Within LDA (VWN), a freestanding sheet of TiTe2 (space group P63mc, hexagonal) (2 ML) is found to have a density of states within about 0.2 eV of the Fermi level of 0.502 states/eV per atom.

The (010) face of Sc6PtCu5 (space group Cmmm, orthorhombic) (d_slab = 13.6 Å) was studied in PBEsol, where its density of states within about 0.2 eV of the Fermi level equals 0.814 states/eV per atom.

Within LDA, the (110) face of LaSb (space group P4/mmm, tetragonal) (d_slab = 8.8 Å) (remark: doubtful) is found to have a density of states within about 0.2 eV of the Fermi level of 0.546 states/eV per atom.

A (0001)-cut slab of Mg4PdZn2 (ca. 7 Å thick, in the ordered crystal's own setting) was studied in optB88-vdW, where its density of states within about 0.2 eV of the Fermi level equals 0.448 states/eV per atom.